Calculated properties

tetragonal Zr3Cu [P4/mmm] | DFT (LDA) (remark: doubtful) | mean magnitude of the group velocity on the Fermi surface 2.647 10⁵ m/s
tetragonal Li3Te2 [P4mm] | HSEsol+SOC | calculated energy gap 0.00 eV
monoclinic Ti2Pt3 [C2/m] | SevenNet-l3i5 (machine-learned potential) | GH 58.78 GPa | Hill-averaged Young's modulus 160.2 GPa | Poisson's ratio from the Hill-averaged bulk and shear moduli 0.362 | longitudinal sound speed in the polycrystalline material 4.339 km/s | polycrystalline transverse sound velocity 2.015 km/s | Debye temperature from elastic constants 270.3 K
tetragonal VNbO5 [P4/nmm] | PET-OMat-S+D3(BJ) (machine-learned potential) | lowest zone-center optical phonon frequency (negative if imaginary) 70.23 cm^-1
tetragonal HfTiAu2 [P4mm], -2.25% biaxial (001) strain at constant perpendicular cell length | HSE12 | calculated energy gap 0.00 eV
rhombohedral Rb3Na3As2 [R-3m] | hybrid DFT (HSE06) | V/N 37.8 Å³/atom
monoclinic Ga4Se5S [Cm] | DFT (r2SCAN) | CBM effective mass 0.27 mₑ
tetragonal LuRuIrGa2 [I-4m2] | PBEsol+SOC | average DOS within approximately ±0.2 eV of the Fermi level 0.370 states/eV per atom
tetragonal YAgNiGe2 [I-4m2] | HSE03 | average DOS within approximately ±0.2 eV of the Fermi level 0.320 states/eV per atom
Ta4TiW5 [P4/mmm] | PET-OMAD-S (machine-learned potential) | elastic stiffness coefficient c44 49.03 GPa | Poisson's ratio from the Hill-averaged bulk and shear moduli 0.394 | longitudinal sound speed in the polycrystalline material 4.089 km/s | polycrystalline transverse sound velocity 1.708 km/s | Debye temperature from elastic constants 226.7 K
In4Ga3AlAs8 [P-4m2], on the lattice of In4Ga3AlSb8 | DFT (LDA) | calculated energy gap 0.00 eV
rhombohedral Na4RaP2 [R-3m] | PET-MAD-S 1.6+D3(BJ) (machine-learned potential) | bulk modulus K 33 GPa